DFT results

1. vapor-phase conversion of WF6 and In(CH3)3 into W(CH3)F5 and In(CH3)2F by exchange of ligands: ωB97M-V//ωB97X-D3(BJ) (remark: not checked against measurements) enthalpy change from reactants to products at 298 K 52.4 kJ mol⁻¹, reaction Gibbs energy ΔrG at 100 °C and 1 bar 44.8 kJ mol⁻¹, reaction Gibbs energy ΔrG at 200 °C and 1 bar 42.7 kJ mol⁻¹, reaction Gibbs energy ΔrG at 300 °C and 1 bar 40.7 kJ mol⁻¹, reaction Gibbs energy ΔrG at 400 °C and 1 bar 38.7 kJ mol⁻¹
2. amorphous ternary oxide containing indium and gallium in a mole ratio of 1 to 1, O atom (bonded to 2 In and 1 Ga; 3.73 Å from the defect) at an O vacancy with one H 3.2 Å away (charge -1; as H on metal; the missing O was bonded to 3 In and 1 Ga; the metals nearest to the vacant site are Ga at 1.7 Å, In at 1.8 Å, In at 2.5 Å, Ga at 3.6 Å and Ga at 3.7 Å): HSE06 on r2SCAN geometries (remark: such values missed their lab check; a learned potential made the glass; metals trap two of the electrons, and in HSE06 such forms are almost never as stable as charge +1) ¹⁷O C_Q 3.93 MHz